## La2Pt6Sb (C2/m)
DFT-r2SCAN results
formation energy per atom: -0.95 eV/atom

## Sb3 Sc10 Si3 (P$\bar{6}$2m)
DFT-r2SCAN results
formation energy per atom: -0.87 eV/atom

## P3 S2 Te1 Y6 (C2/m)
DFT-r2SCAN results
formation energy per atom: -2.00 eV/atom

## Cd1 Cl9 Cr2 K3 (P$\bar{3}$m1)
r2SCAN+U+rVV10 results
formation energy per atom: -1.69 eV/atom

## Au1 Sn1 Ti1 (P6$_{3}$mc)
DFT-r2SCAN results
formation energy per atom: -0.26 eV/atom

## Cl6 Hg1 Mn1 Na1 (C2/c)
r2SCAN+U+rVV10 results
formation energy per atom: -1.25 eV/atom

## Cu1 S4 Sc5 (C2/m)
DFT-r2SCAN results
formation energy per atom: -1.72 eV/atom

## Mg2Ag3Au2 (C2/m)
DFT-r2SCAN results
formation energy per atom: -0.29 eV/atom